First-principles data

compound  symmetry  system  method  remark  result  observed
CaFeCoP2  I-4m2  on the lattice of BaFeCoP2  r2SCAN meta-GGA  -  average DOS within approximately ±0.2 eV of the Fermi level 0.409 states/eV per atom  -
AuCu2Sn  P3m1  -  HSE06 hybrid DFT  -  average DOS within approximately ±0.2 eV of the Fermi level 0.284 states/eV per atom; mean carrier speed at the Fermi energy 10.46 10⁵ m/s  -
Cr2CoAl3  P4/mmm  -  DFT (PBEsol)  not the ground state  average DOS within approximately ±0.2 eV of the Fermi level 0.664 states/eV per atom; spin polarization around the Fermi energy -6.10 %; isotropic shear modulus μ (Hill approximation) 80.38 GPa; isotropic Young's modulus in the Voigt–Reuss–Hill (VRH) scheme 202.3 GPa; C11 196.8 GPa; C12 77.14 GPa  -
CaZn2Ga3  P6/mmm  -  HSE06 hybrid DFT  -  average DOS within approximately ±0.2 eV of the Fermi level 0.313 states/eV per atom  -
kotulskite (PdTe)  P63/mmc  -0.5% biaxial strain in the (0001) plane  DFT (PBEsol)  -  average DOS within approximately ±0.2 eV of the Fermi level 0.506 states/eV per atom; mean carrier speed at the Fermi energy 5.903 10⁵ m/s; elastic strain energy 0.621 meV atom⁻¹; half-trace of the in-plane stress tensor (compression negative) -0.905 GPa  -
NbRh2Al3  P4/mmm  -  HSE06 hybrid DFT  -  average DOS within approximately ±0.2 eV of the Fermi level 0.285 states/eV per atom  -
CdIrZn2  I-4m2  -  r2SCAN meta-GGA  -  average DOS within approximately ±0.2 eV of the Fermi level 0.325 states/eV per atom; mean carrier speed at the Fermi energy 6.832 10⁵ m/s; intraband plasma frequency ωp (isotropic average) 5.234 eV; intraband plasma frequency ωp (E ∥ ab) 5.298 eV; c-axis Drude plasma frequency 5.103 eV; orientationally averaged ρλ figure of merit 12.83 10⁻¹⁶ Ω m²  -
Ta2Al3  C2/m  -  HSE06 hybrid DFT  -  average DOS within approximately ±0.2 eV of the Fermi level 0.294 states/eV per atom  -
Ti4CN3  Pmmm  on the lattice of Zr4CN3  HSE06 hybrid DFT  -  average DOS within approximately ±0.2 eV of the Fermi level 0.405 states/eV per atom  -
ZrTiTe4  P2/m  -  r2SCAN+rVV10  doubtful  average DOS within approximately ±0.2 eV of the Fermi level 0.306 states/eV per atom  -
ScTiNi4  F-43m  -  LDA (VWN)  -  average DOS within approximately ±0.2 eV of the Fermi level 0.951 states/eV per atom  -
VSn2S2Se4  P3m1  -  rev-vdW-DF2  -  average DOS within approximately ±0.2 eV of the Fermi level 0.502 states/eV per atom; spin polarization around the Fermi energy 72.41 %; largest atomic spin magnetic moment 1.415 μB  -
Ta2GaB  R3m  in the unit cell of Ta2GaC  AM05  -  average DOS within approximately ±0.2 eV of the Fermi level 0.293 states/eV per atom; mean carrier speed at the Fermi energy 5.250 10⁵ m/s  -
Ti5Mo3  P4/mmm  -  r2SCAN+SOC  -  average DOS within approximately ±0.2 eV of the Fermi level 1.498 states/eV per atom  -
Y2B3C  Imm2  -  r2SCAN+SOC  -  average DOS within approximately ±0.2 eV of the Fermi level 0.222 states/eV per atom  -
ScPt5S  P4/mmm  -  DFT-LDA  -  average DOS within approximately ±0.2 eV of the Fermi level 0.406 states/eV per atom  -
SrMgAl4  P6/mmm  in the unit cell of SrMgGa4  HSE06 hybrid DFT  -  average DOS within approximately ±0.2 eV of the Fermi level 0.382 states/eV per atom  -
Pd3CuGa2  P4/mmm  -  HSE12s  -  average DOS within approximately ±0.2 eV of the Fermi level 0.308 states/eV per atom  -
Sc2NiIn  P4/mmm  -  DFT (PBEsol)  -  average DOS within approximately ±0.2 eV of the Fermi level 0.615 states/eV per atom; mean carrier speed at the Fermi energy 4.506 10⁵ m/s; isotropic shear modulus μ (Hill approximation) 43.11 GPa; isotropic Young's modulus in the Voigt–Reuss–Hill (VRH) scheme 112.0 GPa; C11 149.6 GPa; C12 54.76 GPa  -
Zr2TiRh  P4/mmm  -  HSE06 hybrid DFT  -  average DOS within approximately ±0.2 eV of the Fermi level 0.930 states/eV per atom; mean carrier speed at the Fermi energy 3.194 10⁵ m/s  -
CaLaPdCu  Amm2  -  OFR2  -  average DOS within approximately ±0.2 eV of the Fermi level 0.695 states/eV per atom; mean carrier speed at the Fermi energy 3.766 10⁵ m/s  -
1T-TaSe2  P-3m1  uniaxial strain ε = +1% along [1-100]  rev-vdW-DF2  -  average DOS within approximately ±0.2 eV of the Fermi level 0.541 states/eV per atom; mean carrier speed at the Fermi energy 5.038 10⁵ m/s; elastic strain energy 0.940 meV atom⁻¹; stress along the uniaxial loading direction (positive for tension) 1.272 GPa  -
HfPd5  Cmmm  -  rev-vdW-DF2  -  average DOS within approximately ±0.2 eV of the Fermi level 0.452 states/eV per atom  -
RuNiCuAl2  I4mm  uniaxial strain ε = -1.2% along [110]  AM05  -  average DOS within approximately ±0.2 eV of the Fermi level 0.434 states/eV per atom  -
Hf4CF3  Pm-3m  in the unit cell of Hf4CN3  MS0  -  average DOS within approximately ±0.2 eV of the Fermi level 0.407 states/eV per atom  -
BaSr3AsGe3  Pmm2  -  DFT (PBEsol)  -  average DOS within approximately ±0.2 eV of the Fermi level 0.616 states/eV per atom; isotropic shear modulus μ (Hill approximation) 24.59 GPa; isotropic Young's modulus in the Voigt–Reuss–Hill (VRH) scheme 60.75 GPa; Hill-averaged Poisson ratio 0.235; longitudinal wave speed cL in a polycrystal 3.761 km s⁻¹; polycrystalline transverse sound velocity 2.213 km s⁻¹  -
VRh  Pm-3m  -  OFR2  -  average DOS within approximately ±0.2 eV of the Fermi level 1.272 states/eV per atom; mean carrier speed at the Fermi energy 3.225 10⁵ m/s; spin polarization around the Fermi energy 66.10 %; largest atomic spin magnetic moment 1.408 μB  -
ZrAu2Zn  Fm-3m  -  DFT (PBEsol)  -  average DOS within approximately ±0.2 eV of the Fermi level 0.400 states/eV per atom; mean carrier speed at the Fermi energy 6.804 10⁵ m/s; intraband plasma frequency ωp (isotropic average) 5.420 eV; orientationally averaged ρλ figure of merit 12.29 10⁻¹⁶ Ω m²  -
SrMgRh2Ge2  P-3m1  in the unit cell of CaMgRh2Ge2  r2SCAN meta-GGA  -  average DOS within approximately ±0.2 eV of the Fermi level 0.508 states/eV per atom; intraband plasma frequency ωp (isotropic average) 4.809 eV; intraband plasma frequency ωp (E ∥ ab) 5.499 eV; c-axis Drude plasma frequency 2.982 eV; orientationally averaged ρλ figure of merit 13.07 10⁻¹⁶ Ω m²; product of resistivity and electron mean free path in the ab plane 10.56 10⁻¹⁶ Ω m²  -
CoPt3  Pm-3m  strained +3.6% in shear between [110] and [001]  DFT (PBEsol)  -  average DOS within approximately ±0.2 eV of the Fermi level 1.370 states/eV per atom; mean carrier speed at the Fermi energy 3.205 10⁵ m/s; spin polarization around the Fermi energy -39.99 %; largest atomic spin magnetic moment 1.938 μB; elastic strain energy 7.656 meV atom⁻¹; shear stress 4.834 GPa  unstrained CoPt3 (L1_2 ordered, Pm-3m): ordered moment 1.64 μB (for Co, bulk, chemically ordered, polarized neutron scattering)
ZrNb3C3  R3m  -  N12  doubtful: the average over energy may be far from the value at the Fermi level itself, and can even change the other way  average DOS within approximately ±0.2 eV of the Fermi level 0.644 states/eV per atom  -
Pb3Ge5  Amm2  in the unit cell of Sn3Ge5  HSE06 hybrid DFT  -  average DOS within approximately ±0.2 eV of the Fermi level 0.087 states/eV per atom  -